Simulation summary

Crystal  System  Theory  Remark  Hafnium 4f7/2 core-electron binding energy shift (ΔCEBE) from the same level in the substrate [eV]  ΔBE_initial(Hf 4f7/2) vs. substrate peak [eV]  Screening component of the substrate-referenced hafnium 4f7/2 binding-energy shift [eV]
hydroxylated monoclinic HfO2(-111), with 2.3 terminal OH and 2.3 bridging OH per nm²  surface Hf atom (bonded to 6 O, and to Br of the adsorbate; 1.5 Å below the adsorbate-free surface's top heavy atom) beside the adsorbed product of the step O-HfBr3* + H2O → O-HfBr2(OH)* + HBr (earlier: HfBr4 binds at O-H and loses Br as HBr), coverage 0.76 per nm²  r2SCAN ΔSCF on r2SCAN+rVV10 geometries  its lab check passed, but had no case like this; the product may have lower forms; less sure for a transition metal in a compound  0.51  0.50  0.01